Simulation summary

r2SCAN+rVV10 on rescaled rev-vdW-DF2 geometries run on outward migration of atomic fluorine at the silicon-terminated (111) surface of CoSi2, 2.0 F atoms/nm², from its most stable site up to 2.58 Å deep to that on the surface (remark: not checked against measurements; the thin clean slab is slightly more stable with its upper planes slid; the saddle leads to a state with a displaced host atom) finished: overall barrier (without zero-point energy) = 1.08 eV
harmonic transition-state theory on rev-vdW-DF2 run on conversion of Ta(NH2)Cl3* to Ta(HCl)(NH)Cl2* on N-terminated ε-TaN(10-11) (remark: this method missed its lab check on barriers) finished: log10 of the forward rate constant in s⁻¹ (200 °C) = -4.7, log10 of the forward rate constant in s⁻¹ (300 °C) = -1.5, log10 of the forward rate constant in s⁻¹ (400 °C) = 0.8, log10 of the backward rate constant in s⁻¹ (300 °C) = 6.7
DD-RSH-CAM run on ferroelectric orthorhombic zirconium(IV) oxide, Au on the Zr site (remark: spin-orbit coupling matters here, and is left out; less sure for a partly filled d or f shell) finished: transition level above valence band (+1/0) = 1.82 eV, transition level below conduction band (+1/0) = 4.65 eV, transition level above valence band (0/-1) = 2.10 eV, transition level below conduction band (0/-1) = 4.37 eV, transition level above valence band (-1/-2) = 3.24 eV, transition level below conduction band (-1/-2) = 3.23 eV
rev-vdW-DF2 run on H/Ge(110) (H-capped everywhere but the reacting site), band of the Ge-H stretch of GeH bonded to three Ge (2 modes per cell) at the reacting site before the step GeH3* → GeH* + H2(g) (at two bonded surface atoms (Ge-GeH3 and Ge-H)), 1.4 nm² cell finished: mean length of the stretching bonds = 1.560 Å
r2SCAN run on amorphous In-Ga-Zn-O (In:Ga:Zn = 1:2:1), In atom (bonded to 6 O; 3.54 Å from the defect) at an O vacancy holding two H (charge 0; as two H on metals; the missing O was bonded to 1 Ga and 3 Zn; nearest metals Zn at 1.7 Å, Zn at 1.9 Å, Zn at 1.9 Å, Ga at 2.4 Å and In at 3.5 Å) (remark: not checked against measurements; a learned potential made the glass; includes a lasting rearrangement of the glass; with the core hole its sign may differ) finished: initial-state In 1s binding-energy shift (relative to its element's mean in the defect-free film) = -0.94 eV, initial-state In 1s binding-energy shift (relative to the same atom without the defect) = -0.42 eV
CCSD(T)//ωB97X-D3(BJ) run on dissociative electron attachment to gas-phase GeOCl yielding GeCl⁻ + O (remark: not checked against measurements) finished: thermochemical threshold energy at 0 K = 2.77 eV
LDA run on 5-layer stack of InSe in AbbA BccB CaaC AbbA BccB stacking, sites lettered from the bottom, anions in capitals (remark: not checked against measurements; the LDA lacks long-range dispersion) finished: interlayer binding energy (per interface) = 10.20 meV/Å²
RPBE//rev-vdW-DF2 run on reaction of adsorbed cyclo[C(CHCH)CHCHCHCH] with adsorbed O to adsorbed cyclo[C(CHCH)CCHCHCH] and OH on Ir(211) (remark: not checked against measurements) finished: reaction energy (each species adsorbed separately) = 0.42 eV
r2SCAN run on amorphous InGaZnO4 quenched at 3 K/ps, O atom (bonded to 2 In and 1 Zn at 1.91 to 2.09 Å), defect-free, quenched sample 7 (remark: such values missed their lab check; a learned potential made the glass) finished: quadrupole coupling C_Q of ¹⁷O = 5.38 MHz, field-gradient asymmetry η = 0.38
HSE06 on r2SCAN+rVV10 geometries run on anatase polymorph of TiO2 with 1 Be and 1 W incorporated substitutionally at Ti sites for every 8 formula units, lowest arrangement found, stress-free, space group P1 (remark: not checked against measurements) finished: calculated band gap = 3.7 eV
PBE0-D3(BJ)//ωB97X-D3(BJ) run on gas-phase dissociative ionization e⁻ + Ir(MeCp)(C2H4)2 → Ir(C2H4)2 + MeCp⁺ + 2 e⁻ (remark: not checked against measurements; a ground state's spin is unsure) finished: thermochemical threshold energy at 0 K = 11.63 eV
HSE06-D3//r2SCAN+rVV10 run on SF6/Si(100) adsorption system, bare p(2×2) substrate with buckled dimers, coverage 0.85 per nm², reacted: split into SF3 (on Si) and 3 × F (on Si), 3 S-F bonds opened (remark: the same calculation in r2SCAN+rVV10 missed its lab check; other products may be lower) finished: reactive adsorption energy from the gas (negative if exothermic) = -8.75 eV
RPBE//rev-vdW-DF2 run on the reaction MoO2(C2H5)F* → MoO2(C2H4)F* + H* on Mo(110) (remark: this method puts whole depositions too far uphill) finished: reaction energy (each species adsorbed separately) = -0.57 eV
rev-vdW-DF2//r2SCAN+rVV10 run on Cu(110) slab, initially bare, with O surface coverage of 5.6 atoms per square nanometre, 0.72 nm² cell (remark: a rebuilt layer, which a real surface needn't reach; r2SCAN+rVV10 missed its lab check on level shifts) finished: work function = 4.93 eV, change in work function from the unmodified surface = 0.21 eV
r2SCAN+rVV10 run on tetragonal (P42/nmc) ZrO2 with Nd on 6.25% of the cation sites and compensating vacancies on 1.56% of the O sites, stress-free, one quasi-random Zr30Nd2O63 cell finished: volume per cation site = 34.03 Å³
RPBE//rev-vdW-DF2 run on Si/Ti-terminated Ti5Si3(0001) with adsorbed CH3C(CH3)O (remark: the same calculation in rev-vdW-DF2 missed its lab check; its magnetic state may differ from rev-vdW-DF2's; the program warned about an electronic state) finished: adsorption energy (negative if bound) = -1.50 eV, formation energy (against CH4(g), H2O(g) and H2(g)) = 1.68 eV
HSE06 run on trigonal tellurium (P3121), substitutional Sb finished: distance from the Sb atom to its nearest neighbour, Te (charge -1) = 2.84 Å, displacement of the Sb atom from the lattice site (charge -1) = 0.16 Å
PBE0-D3(BJ)//ωB97X-D3(BJ) run on the gas-phase dissociative ionization e⁻ + GaH2(OiPr) → GaH(OiPr)⁺ + H + 2 e⁻ (remark: not checked against measurements) finished: thermochemical threshold energy at 0 K = 10.03 eV
ωB97M-V/SMD//B3LYP-D4 run on third intermediate in the aqueous cleavage of the Si-O bond of SiF3-OSi(OH)3 (a cluster model of SiO2) by water (helped by H2SO4), 3 further explicit waters, etchant at 1 mol/L, its parts already together, associative path; at this point: adduct finished: Si-O Wiberg bond order (bond to the leaving group) = 0.41, intrinsic atomic orbital charge on the central Si = 2.04 e, intrinsic atomic orbital charge on the leaving O = -0.89 e
HSE06-D3(BJ)//r2SCAN+rVV10 run on α-quartz SiO2(0001) with 9.7 geminal silanols per nm², etch step (*O)2SiF2 + COF2(g) → (*O)SiF3 + *OCOF (COF2 breaking the Si-O back bond), 1.44 nm² cell finished: calculated gap of the thin slab with its surface states (before the step) = 7.41 eV, highest occupied level of the slab (before the step, relative to vacuum) = -9.11 eV, lowest unoccupied level of the slab (before the step, relative to vacuum) = -1.70 eV, calculated gap of the thin slab with its surface states (with the products adsorbed) = 7.37 eV
ωB97M-V//ωB97X-D3(BJ) run on gas-phase dissociation MoO2(Me-amd)2 → MoO(Me-amd)2 + O, Me-amd: N,N'-dimethylacetamidinato (remark: not checked against measurements) finished: bond dissociation energy at 0 K = 4.80 eV
ωB97M-V//r2SCAN+rVV10 run on a-Si2N2O (NH2: 1.7 nm⁻², OH: 3.4 nm⁻², NH: 3.4 nm⁻²), reaction SiCl4 → SiCl3* + Cl*, 1.18 nm² cell (remark: r2SCAN+rVV10 missed its lab check on barriers; its edge-sharing tetrahedra may be unusually reactive; one patch of a glass that a learned potential made; the slab has a lower form) finished: activation barrier (from the adsorbed state) = 0.74 eV, transition-state energy (relative to the separated reactants) = 0.25 eV
optB88-vdW//rev-vdW-DF2 run on the reaction cyclo[CH(SiCl)CHCHCHCH]* → cyclo[CH(Si)CHCHCHCH]* + Cl* on Si-terminated C49-TiSi2(021) (axes a < c < b) (remark: the same calculation in rev-vdW-DF2 missed its lab check) finished: activation barrier from the adsorbed reactant = 0.65 eV
r2SCAN run on cubic carbon (Fd-3m), under a constant hydrostatic pressure of 8 GPa finished: lattice constant a = 3.538 Å; vs measured: C (diamond, Fd-3m): a = 3.567 Å (298 K, recovered after high-pressure laser heating, powder XRD)
PBE0-D3(BJ)//ωB97X-D3(BJ) run on gas-phase dissociative ionization e⁻ + SnMe3(dmae) → SnMe2(dmae)⁺ + CH3 + 2 e⁻, dmae: 2-dimethylaminoethoxo (remark: not checked against measurements) finished: thermochemical threshold energy at 0 K = 7.64 eV
r2SCAN+rVV10 with HSE06 band edges + a hydrogenic model with r2SCAN's band mass run on 2H-molybdenum(IV) selenide, Ta on the Mo site, in the growth that favours it most, with chemical potentials relative to the elements of -2.42 eV for Ta and -1.85 eV for Mo (remark: not checked against measurements) finished: formation energy with Fermi level at valence band top (charge 0) = 0.29 eV
ωB97X-D3(BJ) run on an intermediate of the gas-phase ligand exchange Ir(acac)(CO)2 + SiH(CH3)3 → IrH(CO)2 + Si(CH3)3(OC(CH3)(CHC(CH3)(O))), singlet, whose only reacting bonds are the old Ir-O and the new Ir-H; acac: acetylacetonate finished: Si-O distance (bond that the reaction forms) = 3.00 Å, Si-O Mayer bond order (bond that the reaction forms) = 0.04
rev-vdW-DF2 run on Hf(NEtMe)4 adsorbed on Ru(0001), with a full layer of H in fcc hollows, coverage 0.63 per nm², intact (remark: not checked against measurements; at best metastable, as a reacted form is lower in r2SCAN+rVV10) finished: adsorption energy (negative if bound) = -1.00 eV
a collision-limit estimate on CCSD(T)//PBE0-D3(BJ) run on gas-phase reaction AlMe2(CH2Ph) → AlMe2 + CH2Ph (remark: not checked against measurements) finished: log10 of an upper bound on the high-pressure rate constant in s⁻¹ (200 °C) = -13.7, log10 of an upper bound on the high-pressure rate constant in s⁻¹ (300 °C) = -7.9, log10 of an upper bound on the high-pressure rate constant in s⁻¹ (400 °C) = -3.9
RPBE//rev-vdW-DF2 run on AlH(CH3) adsorbed on Al/Co-terminated CoAl(110) (remark: the same calculation in rev-vdW-DF2 missed its lab check) finished: formation energy (against Al(s) and CH4(g)) = -1.12 eV
PBEsol on HSE06 geometries run on m-hafnium(IV) oxide, Ni on the Hf site, charge +1, spin 1/2, about C1 symmetry, nucleus: Hf with 7 O at 2.04 to 2.37 Å, 2.37 Å from the atom with the most spin (remark: hardly checked against measurements for such a metal; a lower, rearranged state exists; the ground state is unsure; the isotropic part lacks core polarization) finished: isotropic ¹⁷⁷Hf hyperfine coupling a = -10.2 MHz, axial ¹⁷⁷Hf hyperfine coupling b (A∥ = a + 2b) = -0.25 MHz
r2SCAN+rVV10//rev-vdW-DF2 run on the reaction Rh(hfac)(CO)2* → Rh(CO)2* + hfac* on Rh(211), hfac: hexafluoroacetylacetonate (remark: this method puts whole depositions too far uphill; the slab's lower magnetic state isn't used) finished: reaction energy (each species adsorbed separately) = -0.60 eV